DFT (r2SCAN) predicts that an O atom (bonded to 3 In and 1 Zn; 3.11 Å from the defect) at an O vacancy holding one H (charge +1; as H on metal; the missing O was bonded to 3 In; nearest metals In at 2.0 Å, In at 2.3 Å, In at 2.3 Å, Zn at 3.0 Å and In at 3.4 Å) in amorphous ternary oxide containing indium and zinc in a mole ratio of 5 to 1 (remark: not checked against measurements; a learned potential made the glass; without the cell's charged background, about 0.2 eV higher per unit of positive charge; with the core hole its sign may differ) has an O 1s binding energy shift in the initial-state approximation, relative to the O mean in the pristine film of 0.46 eV and an initial-state ΔBE(O 1s) vs. the same atom without the defect of 0.11 eV.
DFT (r2SCAN) gives an O atom (bonded to 1 In, 1 Ga and 1 Zn; 3.00 Å from the defect) at an O vacancy holding one H (charge +1; as H on metal; the missing O was bonded to 1 In, 1 Ga and 2 Zn; nearest metals Ga at 1.8 Å, Zn at 2.0 Å, In at 2.5 Å, Zn at 2.6 Å and Ga at 3.2 Å) in a-In–Ga–Zn–O with cation ratio In:Ga:Zn = 1:1:4 (remark: not checked against measurements; a learned potential made the glass; without the cell's charged background, about 0.2 eV higher per unit of positive charge; with the core hole its sign may differ) an O 1s binding energy shift in the initial-state approximation, relative to the O mean in the pristine film of 0.15 eV and an initial-state ΔBE(O 1s) vs. the same atom without the defect of 0.29 eV.
DFT (r2SCAN) predicts that an O atom (bonded to 3 In; 2.00 Å from the defect) at interstitial H (charge -1; as a hydroxyl; nearest metals In at 2.6 Å, In at 2.7 Å, In at 2.9 Å, In at 3.2 Å and In at 3.2 Å) in In₂O₃ (amorphous) (remark: not checked against measurements; a learned potential made the glass; metals trap two of the electrons, and in HSE06 such forms are almost never as stable as charge +1; includes a lasting rearrangement of the glass; without the cell's charged background, about 0.2 eV higher per unit of positive charge; with the core hole its sign may differ) has an O 1s binding energy shift in the initial-state approximation, relative to the O mean in the pristine film of -0.12 eV and an initial-state ΔBE(O 1s) vs. the same atom without the defect of 0.40 eV.
DFT (r2SCAN) gives an O atom (bonded to 2 In and 1 Ga; 3.57 Å from the defect) at an O vacancy (charge +2; the missing O was bonded to 1 In, 1 Ga and 1 Zn; nearest metals Zn at 2.7 Å, Zn at 2.7 Å, Ga at 2.8 Å, In at 3.1 Å and Ga at 3.6 Å) in a-In–Ga–Zn–O with cation ratio In:Ga:Zn = 2:1:2 (remark: not checked against measurements; a learned potential made the glass; includes a lasting rearrangement of the glass; without the cell's charged background, about 0.2 eV higher per unit of positive charge; with the core hole its sign may differ) an O 1s binding energy shift in the initial-state approximation, relative to the O mean in the pristine film of 0.46 eV and an initial-state ΔBE(O 1s) vs. the same atom without the defect of 0.05 eV.
DFT (r2SCAN) predicts that an O atom (bonded to 3 Ga; 2.53 Å from the defect) at an O vacancy holding two H (charge +2; as one H on metal and a hydroxyl; the missing O was bonded to 3 Ga; nearest metals Ga at 1.8 Å, Ga at 1.8 Å, Ga at 2.3 Å, Ga at 2.9 Å and Ga at 3.3 Å) in Ga₂O₃ (amorphous) (remark: not checked against measurements; a learned potential made the glass; without the cell's charged background, about 0.2 eV higher per unit of positive charge; with the core hole its sign may differ) has an O 1s binding energy shift in the initial-state approximation, relative to the O mean in the pristine film of 0.58 eV and an initial-state ΔBE(O 1s) vs. the same atom without the defect of 0.09 eV.
DFT (r2SCAN) predicts that an O atom (bonded to 3 Ga; 3.17 Å from the defect) at an O vacancy with one H 2.3 Å away (charge -1; as H on metal; the missing O was bonded to 2 Ga and 1 Zn; the metals nearest to the vacant site are Zn at 1.2 Å, Ga at 1.7 Å, Ga at 2.5 Å, Ga at 3.0 Å and Ga at 3.1 Å) in amorphous ternary oxide containing gallium and zinc in a mole ratio of 2 to 1 (remark: not checked against measurements; a learned potential made the glass; metals trap two of the electrons; without the cell's charged background, about 0.2 eV higher per unit of positive charge; with the core hole its sign may differ) has an O 1s binding energy shift in the initial-state approximation, relative to the O mean in the pristine film of 0.16 eV and an initial-state ΔBE(O 1s) vs. the same atom without the defect of -0.47 eV.
DFT (r2SCAN) predicts that an O atom (bonded to 2 In, 1 Ga and 1 Zn; 3.99 Å from the defect) at interstitial H (charge +1; as a hydroxyl; nearest metals Zn at 2.4 Å, In at 2.5 Å, Zn at 2.7 Å, In at 2.8 Å and Ga at 2.8 Å) in a-In–Ga–Zn–O with cation ratio In:Ga:Zn = 3:1:2 (remark: not checked against measurements; a learned potential made the glass; without the cell's charged background, about 0.2 eV higher per unit of positive charge; with the core hole its sign may differ) has an O 1s binding energy shift in the initial-state approximation, relative to the O mean in the pristine film of 0.12 eV and an initial-state ΔBE(O 1s) vs. the same atom without the defect of -0.01 eV.
DFT (r2SCAN) gives an O atom (bonded to 4 In; 2.95 Å from the defect) at an O vacancy with one H 3.1 Å away (charge -1; as H on metal; the missing O was bonded to 3 In; the metals nearest to the vacant site are In at 1.5 Å, In at 2.1 Å, In at 2.4 Å, Zn at 2.4 Å and In at 3.6 Å) in amorphous ternary oxide containing indium and zinc in a mole ratio of 2 to 1 (remark: not checked against measurements; a learned potential made the glass; it may ionize in a larger cell; metals trap two of the electrons, and in HSE06 such forms are almost never as stable as charge +1; includes a lasting rearrangement of the glass; without the cell's charged background, about 0.2 eV higher per unit of positive charge; with the core hole its sign may differ) an O 1s binding energy shift in the initial-state approximation, relative to the O mean in the pristine film of 0.04 eV and an initial-state ΔBE(O 1s) vs. the same atom without the defect of -0.01 eV.
DFT (r2SCAN) gives an O atom (bonded to 3 Ga; 3.52 Å from the defect) at interstitial H (charge -1; as a hydroxyl; nearest metals Ga at 2.4 Å, Zn at 2.5 Å, Zn at 2.5 Å, Ga at 2.8 Å and Ga at 3.0 Å) in amorphous Ga-Zn oxide (Ga:Zn = 1:1) (remark: not checked against measurements; a learned potential made the glass; metals trap two of the electrons; without the cell's charged background, about 0.2 eV higher per unit of positive charge; with the core hole its sign may differ) an O 1s binding energy shift in the initial-state approximation, relative to the O mean in the pristine film of 0.18 eV and an initial-state ΔBE(O 1s) vs. the same atom without the defect of -0.21 eV.
DFT (r2SCAN) predicts that an O atom (bonded to 3 In; 3.63 Å from the defect) at an O vacancy holding one H (charge +1; as H on metal; the missing O was bonded to 3 In and 1 Ga; nearest metals In at 2.1 Å, Ga at 2.2 Å, In at 2.2 Å, In at 2.5 Å and In at 3.4 Å) in amorphous ternary oxide containing indium and gallium in a mole ratio of 3 to 1 (remark: not checked against measurements; a learned potential made the glass; without the cell's charged background, about 0.2 eV higher per unit of positive charge; with the core hole its sign may differ) has an O 1s binding energy shift in the initial-state approximation, relative to the O mean in the pristine film of -0.33 eV and an initial-state ΔBE(O 1s) vs. the same atom without the defect of -0.01 eV.
DFT (r2SCAN) gives an O atom (bonded to 4 In; 3.70 Å from the defect) at an O vacancy (charge +2; the missing O was bonded to 2 In and 1 Zn; nearest metals In at 2.3 Å, Zn at 2.4 Å, In at 2.6 Å, Zn at 2.9 Å and In at 3.1 Å) in a-In–Ga–Zn–O with cation ratio In:Ga:Zn = 4:1:1 (remark: not checked against measurements; a learned potential made the glass; without the cell's charged background, about 0.2 eV higher per unit of positive charge; with the core hole its sign may differ) an O 1s binding energy shift in the initial-state approximation, relative to the O mean in the pristine film of 0.21 eV and an initial-state ΔBE(O 1s) vs. the same atom without the defect of 0.05 eV.
DFT (r2SCAN) predicts that an O atom (bonded to 1 In, 1 Ga and 1 Zn; 3.37 Å from the defect) at an O vacancy holding one H (charge -1; as H on metal; the missing O was bonded to 1 In, 1 Ga and 1 Zn; nearest metals Ga at 1.5 Å, Zn at 1.7 Å, In at 2.3 Å, Zn at 3.0 Å and Zn at 3.3 Å) in low-density non-crystalline InGaZnO₄ (mass density 5.24 g/cm³) (remark: not checked against measurements; a learned potential made the glass; it may ionize in a larger cell; metals trap two of the electrons, and in HSE06 such forms are almost never as stable as charge +1; without the cell's charged background, about 0.2 eV higher per unit of positive charge; with the core hole its sign may differ) has an O 1s binding energy shift in the initial-state approximation, relative to the O mean in the pristine film of -0.64 eV and an initial-state ΔBE(O 1s) vs. the same atom without the defect of -0.23 eV.
DFT (r2SCAN) gives an O atom (bonded to 3 Ga; 2.68 Å from the defect) at an O vacancy (charge 0; the missing O was bonded to 1 In and 2 Ga; nearest metals Ga at 1.4 Å, In at 1.9 Å, Ga at 2.2 Å, In at 3.6 Å and Ga at 3.7 Å) in amorphous ternary oxide containing indium and gallium in a mole ratio of 1 to 1 (remark: not checked against measurements; a learned potential made the glass; with the core hole its sign may differ) an O 1s binding energy shift in the initial-state approximation, relative to the O mean in the pristine film of 0.39 eV and an initial-state ΔBE(O 1s) vs. the same atom without the defect of 0.43 eV.
DFT (r2SCAN) gives an O atom (bonded to 2 Ga and 1 Zn; 2.60 Å from the defect) at an O vacancy (charge +2; the missing O was bonded to 2 Ga and 1 Zn; nearest metals Zn at 2.1 Å, Ga at 2.4 Å, Ga at 2.6 Å, Ga at 2.9 Å and Ga at 3.2 Å) in amorphous ternary oxide containing gallium and zinc in a mole ratio of 5 to 1 (remark: not checked against measurements; a learned potential made the glass; without the cell's charged background, about 0.2 eV higher per unit of positive charge; with the core hole its sign may differ) an O 1s binding energy shift in the initial-state approximation, relative to the O mean in the pristine film of 0.46 eV and an initial-state ΔBE(O 1s) vs. the same atom without the defect of 0.52 eV.
DFT (r2SCAN) predicts that an O atom (bonded to 3 Ga; 2.62 Å from the defect) at an O vacancy holding one H (charge -1; as H on metal; the missing O was bonded to 1 In and 2 Ga; nearest metals In at 1.8 Å, Ga at 2.0 Å, Ga at 2.2 Å, Ga at 3.3 Å and Ga at 3.5 Å) in amorphous ternary oxide containing indium and gallium in a mole ratio of 1 to 5 (remark: not checked against measurements; a learned potential made the glass; metals trap two of the electrons, and in HSE06 such forms are almost never as stable as charge +1; without the cell's charged background, about 0.2 eV higher per unit of positive charge; with the core hole its sign may differ) has an O 1s binding energy shift in the initial-state approximation, relative to the O mean in the pristine film of -0.16 eV and an initial-state ΔBE(O 1s) vs. the same atom without the defect of -0.17 eV.
DFT (r2SCAN) predicts that an O atom (bonded to 3 Ga; 3.02 Å from the defect) at an O vacancy holding two H (charge 0; as two H on metals; the missing O was bonded to 1 In, 1 Ga and 1 Zn; nearest metals Zn at 2.1 Å, Ga at 2.2 Å, In at 2.6 Å, Ga at 2.8 Å and Zn at 3.1 Å) in a-In–Ga–Zn–O with cation ratio In:Ga:Zn = 1:4:1 (remark: not checked against measurements; a learned potential made the glass; with the core hole its sign may differ) has an O 1s binding energy shift in the initial-state approximation, relative to the O mean in the pristine film of 0.04 eV and an initial-state ΔBE(O 1s) vs. the same atom without the defect of 0.17 eV.
DFT (r2SCAN) gives an O atom (bonded to 4 Zn; to 1 In and 3 Zn without the defect; 2.93 Å from the defect) at an O vacancy with one H 4.0 Å away (charge -1; as H on metal; the missing O was bonded to 4 Zn; the metals nearest to the vacant site are In at 1.9 Å, Zn at 2.0 Å, Zn at 2.0 Å, Zn at 2.0 Å and In at 3.2 Å) in amorphous In-Zn oxide (In:Zn = 1:5) (remark: not checked against measurements; a learned potential made the glass; it may ionize in a larger cell; metals trap two of the electrons, and in HSE06 such forms are almost never as stable as charge +1; without the cell's charged background, about 0.2 eV higher per unit of positive charge; with the core hole its sign may differ) an O 1s binding energy shift in the initial-state approximation, relative to the O mean in the pristine film of 0.06 eV and an initial-state ΔBE(O 1s) vs. the same atom without the defect of 0.07 eV.
DFT (r2SCAN) predicts that an O atom (bonded to 1 Ga and 2 Zn; 3.54 Å from the defect) at an O vacancy (charge 0; the missing O was bonded to 1 Ga and 2 Zn; nearest metals Zn at 1.6 Å, Zn at 1.6 Å, Ga at 1.6 Å, Zn at 3.2 Å and Zn at 3.4 Å) in amorphous ternary oxide containing gallium and zinc in a mole ratio of 1 to 5 (remark: not checked against measurements; a learned potential made the glass; with the core hole its sign may differ) has an O 1s binding energy shift in the initial-state approximation, relative to the O mean in the pristine film of -0.32 eV and an initial-state ΔBE(O 1s) vs. the same atom without the defect of -0.10 eV.
DFT (r2SCAN) predicts that an O atom (bonded to 3 In and 1 Ga; to 3 In, 1 Ga and 1 Zn without the defect; 3.21 Å from the defect) at interstitial H (charge -1; as a hydroxyl; nearest metals In at 2.4 Å, Ga at 2.5 Å, In at 2.8 Å, In at 2.8 Å and In at 3.2 Å) in a-In–Ga–Zn–O with cation ratio In:Ga:Zn = 2:1:1 (remark: not checked against measurements; a learned potential made the glass; it may ionize in a larger cell; metals trap two of the electrons, and in HSE06 such forms are almost never as stable as charge +1; includes a lasting rearrangement of the glass; without the cell's charged background, about 0.2 eV higher per unit of positive charge; with the core hole its sign may differ) has an O 1s binding energy shift in the initial-state approximation, relative to the O mean in the pristine film of 0.58 eV and an initial-state ΔBE(O 1s) vs. the same atom without the defect of -0.04 eV.
DFT (r2SCAN) predicts that an O atom (bonded to 2 Ga and 1 Zn; 3.85 Å from the defect) at an O vacancy with one H 2.9 Å away (charge -1; as H on metal; the missing O was bonded to 1 In, 1 Ga and 2 Zn; the metals nearest to the vacant site are Ga at 1.7 Å, In at 1.9 Å, Zn at 2.2 Å, Zn at 2.3 Å and In at 3.6 Å) in a-In–Ga–Zn–O with cation ratio In:Ga:Zn = 3:2:1 (remark: not checked against measurements; a learned potential made the glass; it may ionize in a larger cell; metals trap two of the electrons, and in HSE06 such forms are almost never as stable as charge +1; without the cell's charged background, about 0.2 eV higher per unit of positive charge; with the core hole its sign may differ) has an O 1s binding energy shift in the initial-state approximation, relative to the O mean in the pristine film of 0.23 eV and an initial-state ΔBE(O 1s) vs. the same atom without the defect of -0.10 eV.
DFT (r2SCAN) predicts that an O atom (bonded to 1 In and 2 Ga; 2.55 Å from the defect) at an O vacancy with one H 5.5 Å away (charge +1; as H on metal; the missing O was bonded to 1 In and 2 Ga; the metals nearest to the vacant site are Ga at 1.8 Å, Ga at 2.1 Å, In at 2.3 Å, Ga at 2.8 Å and Ga at 3.3 Å) in amorphous In-Ga-Zn oxide (In:Ga:Zn = 2:3:1) (remark: not checked against measurements; a learned potential made the glass; without the cell's charged background, about 0.2 eV higher per unit of positive charge; with the core hole its sign may differ) has an O 1s binding energy shift in the initial-state approximation, relative to the O mean in the pristine film of 0.03 eV and an initial-state ΔBE(O 1s) vs. the same atom without the defect of 0.41 eV.
DFT (r2SCAN) predicts that an O atom (bonded to 3 In and 1 Ga; 2.97 Å from the defect) at an O vacancy (charge +2; the missing O was bonded to 2 In and 1 Ga; nearest metals Ga at 2.0 Å, In at 2.0 Å, In at 2.5 Å, In at 3.4 Å and In at 3.4 Å) in amorphous In-Ga oxide (In:Ga = 2:1) (remark: not checked against measurements; a learned potential made the glass; without the cell's charged background, about 0.2 eV higher per unit of positive charge; with the core hole its sign may differ) has an O 1s binding energy shift in the initial-state approximation, relative to the O mean in the pristine film of 0.04 eV and an initial-state ΔBE(O 1s) vs. the same atom without the defect of 0.08 eV.
DFT (r2SCAN) gives an O atom (bonded to 3 In and 1 Zn; 3.13 Å from the defect) at an O vacancy with one H 2.7 Å away (charge -1; as H on metal; the missing O was bonded to 2 In and 1 Ga; the metals nearest to the vacant site are In at 1.5 Å, Ga at 1.7 Å, In at 2.9 Å, Zn at 3.2 Å and In at 3.3 Å) in amorphous In-Ga-Zn oxide (In:Ga:Zn = 3:1:1) (remark: not checked against measurements; a learned potential made the glass; metals trap two of the electrons, and in HSE06 such forms are almost never as stable as charge +1; includes a lasting rearrangement of the glass; without the cell's charged background, about 0.2 eV higher per unit of positive charge; with the core hole its sign may differ) an O 1s binding energy shift in the initial-state approximation, relative to the O mean in the pristine film of 0.12 eV and an initial-state ΔBE(O 1s) vs. the same atom without the defect of 0.17 eV.
DFT (r2SCAN) predicts that an O atom (bonded to 2 Ga and 1 Zn; 3.84 Å from the defect) at interstitial H (charge -1; as a hydroxyl; nearest metals Ga at 2.3 Å, Zn at 2.4 Å, Zn at 2.6 Å, Zn at 2.7 Å and Zn at 3.0 Å) in amorphous Ga-Zn oxide (Ga:Zn = 1:2) (remark: not checked against measurements; a learned potential made the glass; metals trap two of the electrons, and in HSE06 such forms are almost never as stable as charge +1; includes a lasting rearrangement of the glass; without the cell's charged background, about 0.2 eV higher per unit of positive charge; with the core hole its sign may differ) has an O 1s binding energy shift in the initial-state approximation, relative to the O mean in the pristine film of 0.36 eV and an initial-state ΔBE(O 1s) vs. the same atom without the defect of 0.18 eV.
DFT (r2SCAN) predicts that an O atom (bonded to 1 In and 2 Ga; 3.35 Å from the defect) at an O vacancy (charge 0; the missing O was bonded to 2 In and 2 Zn; nearest metals Zn at 1.4 Å, In at 1.8 Å, Zn at 2.3 Å, In at 3.1 Å and Zn at 3.2 Å) in a-In–Ga–Zn–O with cation ratio In:Ga:Zn = 1:3:2 (remark: not checked against measurements; a learned potential made the glass; with the core hole its sign may differ) has an O 1s binding energy shift in the initial-state approximation, relative to the O mean in the pristine film of -0.28 eV and an initial-state ΔBE(O 1s) vs. the same atom without the defect of -0.39 eV.
DFT (r2SCAN) predicts that an O atom (bonded to 3 Zn; to 4 Zn without the defect; 1.66 Å from the defect) at interstitial H (charge -1; as a hydroxyl; nearest metals Zn at 2.3 Å, Zn at 2.3 Å, Zn at 2.5 Å, Zn at 2.6 Å and Zn at 2.8 Å) in a-In–Ga–Zn–O with cation ratio In:Ga:Zn = 2:1:3 (remark: not checked against measurements; a learned potential made the glass; metals trap two of the electrons, and in HSE06 such forms are almost never as stable as charge +1; includes a lasting rearrangement of the glass; without the cell's charged background, about 0.2 eV higher per unit of positive charge; with the core hole its sign may differ) has an O 1s binding energy shift in the initial-state approximation, relative to the O mean in the pristine film of -0.49 eV and an initial-state ΔBE(O 1s) vs. the same atom without the defect of -0.53 eV.
DFT (r2SCAN) predicts that an O atom (bonded to 2 In and 1 Ga; 3.18 Å from the defect) at an O vacancy holding two H (charge +2; as one H on metal and a hydroxyl; the missing O was bonded to 2 Ga; nearest metals Ga at 1.8 Å, Ga at 2.0 Å, Ga at 2.7 Å, In at 3.3 Å and In at 3.5 Å) in amorphous ternary oxide containing indium and gallium in a mole ratio of 1 to 2 (remark: not checked against measurements; a learned potential made the glass; without the cell's charged background, about 0.2 eV higher per unit of positive charge; with the core hole its sign may differ) has an O 1s binding energy shift in the initial-state approximation, relative to the O mean in the pristine film of -0.20 eV and an initial-state ΔBE(O 1s) vs. the same atom without the defect of -0.02 eV.
DFT (r2SCAN) gives an O atom (bonded to 2 In and 2 Zn; 3.65 Å from the defect) at interstitial H (charge +1; as a hydroxyl; nearest metals Zn at 2.5 Å, Zn at 2.5 Å, In at 2.6 Å, Zn at 2.9 Å and Zn at 2.9 Å) in amorphous ternary oxide containing indium and zinc in a mole ratio of 1 to 1 (remark: not checked against measurements; a learned potential made the glass; without the cell's charged background, about 0.2 eV higher per unit of positive charge; with the core hole its sign may differ) an O 1s binding energy shift in the initial-state approximation, relative to the O mean in the pristine film of -0.02 eV and an initial-state ΔBE(O 1s) vs. the same atom without the defect of 0.07 eV.
DFT (r2SCAN) predicts that an O atom (bonded to 1 Ga and 2 Zn; 1.74 Å from the defect) at interstitial H (charge -1; as a hydroxyl; nearest metals Zn at 2.5 Å, Zn at 2.6 Å, Ga at 2.6 Å, Zn at 2.7 Å and Zn at 3.0 Å) in a-In–Ga–Zn–O with cation ratio In:Ga:Zn = 5:1:6 (remark: not checked against measurements; a learned potential made the glass; it may ionize in a larger cell; metals trap two of the electrons, and in HSE06 such forms are almost never as stable as charge +1; includes a lasting rearrangement of the glass; without the cell's charged background, about 0.2 eV higher per unit of positive charge; with the core hole its sign may differ) has an O 1s binding energy shift in the initial-state approximation, relative to the O mean in the pristine film of 0.27 eV and an initial-state ΔBE(O 1s) vs. the same atom without the defect of 0.26 eV.
DFT (r2SCAN) gives an O atom (neighbours In at 2.11 Å (which has 5 O), In at 2.18 Å (5 O), In at 2.19 Å (5 O), In at 2.25 Å (6 O)) in a-In–Ga–Zn–O with cation ratio In:Ga:Zn = 10:1:1 (no defects, quench #7) (remark: not checked against measurements; a learned potential made the glass) an O 1s binding energy shift in the initial-state approximation, relative to the O mean in the pristine film of -0.07 eV.